wurtzite aluminum nitride (P6$_3$mc), Ge–S complex (Ge$_\text{Al}$–S$_\text{N}$), charge -1, spin 1/2, about Cs symmetry, nucleus: Al with 4 N at 1.89 to 1.92 Å and 1 Ge at 2.58 Å, 2.58 Å from the atom with the most spin, mean of 2 alike by r2SCAN on HSE06 geometries => quadrupole coupling eQVzz/h of ²⁷Al 1.75 MHz, net spin on the atom (in its Voronoi cell) 0.062 electrons
sapphire (aluminum oxide), Ca–La complex (Ca$_\text{Al}$–La$_\text{Al}$), charge 0, spin 1/2, about C1 symmetry, nucleus: Al with 6 O at 1.86 to 1.99 Å, 1.86 Å from the atom with the most spin by DD-PBE0 on HSE06 geometries (remark: the sign means little, as η is near 1) => quadrupole coupling eQVzz/h of ²⁷Al -2.63 MHz
monoclinic zirconium dioxide, Al–Y complex (Al$_\text{Zr}$–Y$_\text{Zr}$), charge -1, spin 1/2, about C1 symmetry, nucleus: Al with 6 O at 1.86 to 2.12 Å, part of the defect, 1.89 Å from the atom with the most spin by PBEsol on HSE06 geometries (remark: this charge is never the stable one) => quadrupole coupling eQVzz/h of ²⁷Al -3.22 MHz, net spin on the atom (in its Voronoi cell) -0.004 electrons
β-gallium(III) oxide, Al–Mg complex (Al$_\text{Ga}$–Mg$_\text{Ga}$), charge +1, spin 1, on the Ga site with 6 O at a mean 2.00 Å and the Ga site with 6 O at a mean 2.00 Å, about C1 symmetry, nucleus: Al with 6 O at 1.88 to 2.00 Å, part of the defect, 4.9 Å from the atom with the most spin by HSE06 hybrid DFT => quadrupole coupling eQVzz/h of ²⁷Al 4.68 MHz, field-gradient asymmetry η 0.16, net spin on the atom (in its Voronoi cell) -0.007 electrons, net s spin on the atom (in its PAW sphere) -0.002 electrons, net p spin on the atom (in its PAW sphere) -0.004 electrons, net d spin on the atom (in its PAW sphere) -0.002 electrons